Computed values

Task: estimate the DFT (r2SCAN) result for Ti2NbIr (space group Ama2, orthorhombic).
Answer: cell volume per atom 16.1 Å^3/atom